Calculated properties

1. α-cristobalite-type SiO<sub>2</sub>(101) with a surface NH<sub>2</sub> concentration of 4.9 × 10¹⁸ m⁻², Hf atom (in Cl3Hf; bonded to 3 Cl, and to 3 N of the surface) of the adsorbed product of the step N-H* + HfCl4 → N-HfCl3* + HCl, adsorption density 0.61 nm⁻²: PBEsol ΔSCF on r2SCAN+rVV10 geometries (remark: not checked against measurements; one of several forms of this termination; the surface is metastable, as it has a lower form; the product may have lower forms; less sure for a transition metal in a compound) core-level Hf 4f7/2 binding-energy shift (relative to Hf bonded to 4 Cl in gaseous HfCl4) -3.24 eV
2. amorphous HfO<sub>2</sub> with 6.7 OH groups/nm², surface Hf atom (bonded to 6 O, and to C of the adsorbate; 3.2 Å below the adsorbate-free surface's top heavy atom) beside intact adsorbed 1,3-dimethylimidazol-2-ylidene, adsorption density 0.84 nm⁻²: r2SCAN ΔSCF on r2SCAN+rVV10 geometries (remark: its lab check passed, but had no case like this; one small patch, and a learned potential made the glass; less sure for a transition metal in a compound) core-level Hf 4f7/2 binding-energy shift (relative to the substrate's own line) 0.14 eV, initial-state part of the Hf 4f7/2 shift (relative to the substrate's own line) 0.11 eV, final-state (screening) part of the Hf 4f7/2 shift (relative to the substrate's own line) 0.03 eV
3. pristine CoSi<sub>2</sub>(111) terminated by a complete Si–Co–Si triple layer, Hf atom (in Cl3Hf; bonded to 3 Cl, and to 4 Si and 3 Co of the surface) of reacted HfCl4 (split into Cl3Hf (on Co and Si) and Cl (on Co and Si)), adsorption density 0.91 nm⁻²: RPBE ΔSCF on r2SCAN+rVV10 geometries (remark: not checked against measurements; other products may be lower; less sure for a transition metal in a compound) core-level Hf 4f7/2 binding-energy shift (relative to Hf bonded to 4 Cl in gaseous HfCl4, after adding the adsorbate-free surface's work function) -3.33 eV
4. surface-hydroxylated (0001) α-Al<sub>2</sub>O<sub>3</sub> (areal density of bridging OH = 15.3 nm⁻²), Hf atom (bonded to 4 O, and to O of the surface) of intact adsorbed Hf(OiPr)4, adsorption density 0.73 nm⁻²: HSE06 ΔSCF on r2SCAN+rVV10 geometries (remark: not checked against measurements; less sure for a transition metal in a compound) core-level Hf 4f7/2 binding-energy shift (relative to Hf bonded to 4 O in gaseous Hf(OiPr)4) -0.48 eV
5. Ru(0001) with a quarter monolayer of atomic oxygen adsorbed at hcp hollows in a (2×2) arrangement, Hf atom (bonded to 10 C and 2 Cl, and to O of the surface) of intact adsorbed HfCp2Cl2, adsorption density 0.99 nm⁻²: RPBE ΔSCF on r2SCAN+rVV10 geometries (remark: not checked against measurements; less sure for a transition metal in a compound) core-level Hf 4f7/2 binding-energy shift (relative to Hf bonded to 2 Cl and 10 C in gaseous HfCp2Cl2, after adding the adsorbate-free surface's work function) -0.59 eV
6. (0001) face of beta-Si<sub>3</sub>N<sub>4</sub> bearing 6.0 NH<sub>2</sub> and 6.0 NH species per square nanometre, Hf atom (bonded to 4 O, and to N of the surface) of intact adsorbed Hf(OEt)4, adsorption density 0.67 nm⁻²: r2SCAN ΔSCF on r2SCAN+rVV10 geometries (remark: not checked against measurements; less sure for a transition metal in a compound) core-level Hf 4f7/2 binding-energy shift (relative to Hf bonded to 4 O in gaseous Hf(OEt)4) -1.25 eV, initial-state part of the Hf 4f7/2 shift (relative to Hf bonded to 4 O in gaseous Hf(OEt)4) -0.36 eV, final-state (screening) part of the Hf 4f7/2 shift (relative to Hf bonded to 4 O in gaseous Hf(OEt)4) -0.89 eV
7. hydroxylated anatase TiO2(001), with 4.7 terminal OH per nm², Hf atom (in C11H24HfN3; bonded to 3 N and 5 C, and to O of the surface) of reacted HfCp(NMe2)3 (turned into C11H24HfN3 (with H from the slab, on O)), coverage 0.78 per nm²: HSE06 ΔSCF on r2SCAN+rVV10 geometries (remark: not checked against measurements; the real surface's full reconstruction is left out; other products may be lower; less sure for a transition metal in a compound) core-level Hf 4f7/2 binding-energy shift (relative to Hf bonded to 3 N and 5 C in gaseous HfCp(NMe2)3) 0.46 eV